DFT results

Task: estimate the r2SCAN result for CaNi2Ga2 in P4/nmm.
Answer: average net Bader charge per Ca atom 1.41 e, average net Bader charge per Ni atom -0.62 e and average net Bader charge per Ga atom -0.08 e